DFT results

DFT (PBEsol) gives tetragonal intermetallic Ba2Sr2Zn [I4/mmm, #139] ([100] axis strained uniaxially by +2.25%) a V/N of 45 Å³ per atom.